crystal  space group  case  method  remark  electron effective mass [m_e]
Li3Ba2NbN4  C2/c, no. 15  -  MS0  doubtful  1.42
KBa2BiO5  Immm, no. 71  -  r2SCAN  -  0.76
Cs3VO2S2  Imm2, no. 44  -  HSE06  -  1.63
Y2Sc6AlGaN10  C2, no. 5  -  mBJ  -  0.41
strontium gallate  Fd-3m, no. 227  -  r²SCAN+D3(BJ)-ATM  -  0.30
Mg3SSe2  Cc  -  N12-SX  -  0.24
CaLaAgTe3  P21/m, no. 11  -  r2SCAN  -  0.42
CaTl2I4  C2/m  -  optB88-vdW  -  0.46
SnSSe  C2/c  sheet, 2 layers  rVV10  doubtful  0.37
Cs3GaF6  R-3, no. 148  -  LDA  -  0.51
Ga7N3As4  R3, no. 146  -  PBEsol  -  0.04
Pb5S2I6  C2/m, no. 12  isolated sheet, 1 layer  r²SCAN+rVV10  -  0.41